crystal  space group  case  experiment  theory  surface energy [J m⁻²]
Ba₂AsS₃I (1 0 0) surface  Pnma, orthorhombic  -  -  r2SCAN+rVV10  0.49
copper germanium selenide (Cu₂GeSe₃)  Cc, monoclinic  (1 3 1̄)-oriented surface  -  DFT-r2SCAN  0.39
Pt₅Ca₆ (2 0 1) surface  C2/m, monoclinic  -  -  DFT-r2SCAN  0.69
Zr₂Se (1 0 0) surface  Pnnm, orthorhombic  -  -  DFT-r2SCAN  1.17
wolfram (W)  Im3̄m, cubic  (2 1 1)-oriented surface  W (Im-3m): mean surface energy 2.9 J/m²  DFT-r2SCAN  3.73
Sc₇La₈SbO₂₄ (2 0 1) surface  P1̄, triclinic  -  -  DFT-r2SCAN  0.94
NbLu₁₂Sb₃O₂₈ (1 0 1) surface  C2/m, monoclinic  -  -  DFT-r2SCAN  1.04
Ga₂InP₃ (3 3 1̄) surface  Cc, monoclinic  -  -  DFT-r2SCAN  0.83
Y₂CH₂ (0001) surface  P3̄m1, trigonal  -  -  r2SCAN+rVV10  0.70
Ta₂ZrC₂ (0 0 1) surface  Immm, orthorhombic  -  -  DFT-r2SCAN  2.78
Cu₂SrO₂ (1 0 0) surface  I4₁/amd, tetragonal  -  -  DFT-r2SCAN  0.73
Ni₃CuO₆ (0 1 1̄) surface  P1̄, triclinic  -  -  DFT-r2SCAN  1.18